DFT results

DFT (r2SCAN) run on β-Si3N4 (space group P63/m), C on Si's site next to interstitial H, charge -3, C1 symmetry, atom: the defect's C, with 1 H, 2 N and 1 Si as neighbours (remark: further local modes may be missing) finished: ωE (stiffest axis, all other atoms clamped) = 1115 cm-1, Einstein-oscillator wavenumber ν̃_E for one atom vibrating along its second-stiffest axis in an otherwise rigid lattice = 828 cm-1, Einstein wavenumber along the softest principal axis (all other atoms fixed) = 705 cm-1
DFT (r2SCAN) run on 4H-SiC, Si_C–F_i center, 4H polytype, charge +1, Cs symmetry, atom: the defect's F, with 2 Si as neighbours finished: ωE (stiffest axis, all other atoms clamped) = 806 cm-1, Einstein-oscillator wavenumber ν̃_E for one atom vibrating along its second-stiffest axis in an otherwise rigid lattice = 332 cm-1, Einstein wavenumber along the softest principal axis (all other atoms fixed) = 257 cm-1
DFT (PBEsol) run on h-BN, C_B, at the measured lattice, charge +1, D3h symmetry, atom: the defect's C, with 3 N as neighbours finished: ωE (stiffest axis, all other atoms clamped) = 1201 cm-1
DFT (r2SCAN) run on o-HfO2 (space group Pca2_1), H_i, charge +1, C1 symmetry, atom: the defect's H, with 1 O and 2 Hf as neighbours finished: ωE (stiffest axis, all other atoms clamped) = 3466 cm-1, Einstein-oscillator wavenumber ν̃_E for one atom vibrating along its second-stiffest axis in an otherwise rigid lattice = 948 cm-1, Einstein wavenumber along the softest principal axis (all other atoms fixed) = 783 cm-1
DFT (r2SCAN) run on alpha-Al2O3, C_Al–H_i center, charge 0, C3 symmetry, atom: the defect's C, with 1 H and 3 O as neighbours finished: ωE (stiffest axis, all other atoms clamped) = 1287 cm-1, Einstein-oscillator wavenumber ν̃_E for one atom vibrating along its second-stiffest axis in an otherwise rigid lattice = 835 cm-1, Einstein wavenumber along the softest principal axis (all other atoms fixed) = 831 cm-1
HSE06 at r2SCAN's lattice run on β-Ga2O3 (space group C2/m), interstitial O, charge -2, Cs symmetry, atom: the defect's O, with 4 Ga and 3 O as neighbours finished: Einstein wavenumber ν̃_E in the stiffest direction with the remaining atoms held fixed (supercell of 80 sites, one k-point) = 520 cm-1
DFT (r2SCAN) run on HfZrO4 (space group Pc), C on O's site next to Ta on Hf's site, polar orthorhombic phase, Hf and Zr in alternate (001) planes, charge -1, at a 4-fold site of O, C1 symmetry, atom: the defect's C, with 1 Ta, 2 Zr, 1 Hf and 4 O as neighbours finished: ωE (stiffest axis, all other atoms clamped) = 873 cm-1, Einstein-oscillator wavenumber ν̃_E for one atom vibrating along its second-stiffest axis in an otherwise rigid lattice = 651 cm-1, Einstein wavenumber along the softest principal axis (all other atoms fixed) = 592 cm-1
HSE06 at r2SCAN's lattice run on Si2N2O (space group Cmc2_1), Al_Si, charge -1, C1 symmetry, atom: the defect's Al, with 1 O and 3 N as neighbours finished: ωE (stiffest axis, all other atoms clamped) = 569 cm-1
DFT (r2SCAN) run on alpha-quartz SiO2, C_Si–Ge_Si center, charge +1, C1 symmetry, atom: the defect's C, with 3 O as neighbours finished: ωE (stiffest axis, all other atoms clamped) = 1307 cm-1, Einstein-oscillator wavenumber ν̃_E for one atom vibrating along its second-stiffest axis in an otherwise rigid lattice = 1267 cm-1, Einstein wavenumber along the softest principal axis (all other atoms fixed) = 647 cm-1
DFT (r2SCAN) run on diamond-cubic Ge (space group Fd-3m), N on Ge's site next to interstitial H, at the measured lattice, charge 0, C3v symmetry, atom: the defect's N, with 1 H and 3 Ge as neighbours finished: ωE (stiffest axis, all other atoms clamped) = 803 cm-1, Einstein-oscillator wavenumber ν̃_E for one atom vibrating along its second-stiffest axis in an otherwise rigid lattice = 419 cm-1, Einstein wavenumber along the softest principal axis (all other atoms fixed) = 418 cm-1
DFT (r2SCAN) run on diamond cubic Si (space group Fd-3m), V_Si–F_i center, charge +1, Cs symmetry, atom: the defect's F, with 1 Si as neighbours (remark: the structure may be metastable in r2SCAN) finished: ωE (stiffest axis, all other atoms clamped) = 549 cm-1, Einstein-oscillator wavenumber ν̃_E for one atom vibrating along its second-stiffest axis in an otherwise rigid lattice = 148 cm-1, Einstein wavenumber along the softest principal axis (all other atoms fixed) = 144 cm-1
PBEsol at r2SCAN's lattice run on cubic diamond (C), N_C–S_C center, charge +1, C3v symmetry, atom: the defect's N, with 3 C as neighbours finished: ωE (stiffest axis, all other atoms clamped) = 1018 cm-1
DFT (r2SCAN) run on wurtzite AlN, B_Al–O_N center, charge +1, Cs symmetry, atom: the defect's O, with 3 Al as neighbours finished: ωE (stiffest axis, all other atoms clamped) = 601 cm-1, Einstein-oscillator wavenumber ν̃_E for one atom vibrating along its second-stiffest axis in an otherwise rigid lattice = 578 cm-1, Einstein wavenumber along the softest principal axis (all other atoms fixed) = 374 cm-1
HSE06 at r2SCAN's lattice run on α-GaN, Cl_N, charge +2, C3v symmetry, atom: the defect's Cl, with 4 Ga as neighbours finished: Einstein wavenumber ν̃_E in the stiffest direction with the remaining atoms held fixed (supercell of 72 sites, one k-point) = 275 cm-1
DFT (r2SCAN) run on HfSiO4 (space group I41/amd), F on O's site next to Si on Hf's site, charge -1, C1 symmetry, atom: the defect's F, with 1 Si and 1 Hf as neighbours finished: ωE (stiffest axis, all other atoms clamped) = 684 cm-1, Einstein-oscillator wavenumber ν̃_E for one atom vibrating along its second-stiffest axis in an otherwise rigid lattice = 311 cm-1, Einstein wavenumber along the softest principal axis (all other atoms fixed) = 209 cm-1
DFT (r2SCAN) run on wurtzite ZnO (space group P63mc), interstitial O, charge 0, C1 but nearly Cs symmetry, atom: the defect's O, with 1 O and 2 Zn as neighbours finished: ωE (stiffest axis, all other atoms clamped) = 684 cm-1, Einstein-oscillator wavenumber ν̃_E for one atom vibrating along its second-stiffest axis in an otherwise rigid lattice = 548 cm-1, Einstein wavenumber along the softest principal axis (all other atoms fixed) = 195 cm-1